When C15 Au2Pb (+1.6% biaxial strain in the (001) plane, other dimensions held) is calculated with DFT-PBEsol, the average of the two in-plane principal stresses (tension taken as positive) is 3.388 GPa.
When orthorhombic PdAuSn8 (C222) (-1% biaxial strain in the (001) plane) is calculated with DFT-PBE, the average of the two in-plane principal stresses (tension taken as positive) is -0.925 GPa.
We ran DFT-PBE on rhombohedral CdSnO3 (R32) (+3% biaxial strain in the (11-20) plane) and found that its average of the two in-plane principal stresses (tension taken as positive) is 4.917 GPa.
We ran rigid-ion Morse (force field) on monoclinic SnGe2O6 (C2) (-2% biaxial strain in the (010) plane) and found that its average of the two in-plane principal stresses (tension taken as positive) is -0.723 GPa.
When TiSiO4 (P63mc) (+1% biaxial strain in the (0001) plane, other dimensions held) is calculated with DFT-PBEsol, the average of the two in-plane principal stresses (tension taken as positive) is 2.468 GPa.
We ran DFT-PBE on orthorhombic In2Ga2AlSb5 (Imm2) (+3% biaxial strain in the (001) plane, other dimensions held) and found that its average of the two in-plane principal stresses (tension taken as positive) is 2.464 GPa.
When alpha-SnO (P4/nmm) (+3% biaxial strain in the (001) plane) is calculated with rev-vdW-DF2, the average of the two in-plane principal stresses (tension taken as positive) is 4.384 GPa.
When monoclinic In2Ga8As5Sb5 (Cm) (+2% biaxial strain in the (001) plane, other dimensions held) is calculated with DFT-PBEsol, the average of the two in-plane principal stresses (tension taken as positive) is 2.356 GPa.
We ran DFT-PBEsol on monoclinic Fe2CoPd2Ni3 (C2/m) (-0.8% biaxial strain in the (010) plane) (remark: doubtful) and found that its average of the two in-plane principal stresses (tension taken as positive) is -3.523 GPa.
We ran DFT-PBEsol on Ge2HfN4 (Pm) (+3% biaxial strain in the (010) plane) and found that its average of the two in-plane principal stresses (tension taken as positive) is 9.004 GPa.
When trigonal AuCu5I6 (P3m1) (-2% biaxial strain in the (11-20) plane) is calculated with DFT-PBEsol, the average of the two in-plane principal stresses (tension taken as positive) is -1.294 GPa.
When tetragonal RbCdSb (P4/nmm) (+2.4% biaxial strain in the (001) plane) is calculated with DFT-PBEsol, the average of the two in-plane principal stresses (tension taken as positive) is 1.027 GPa.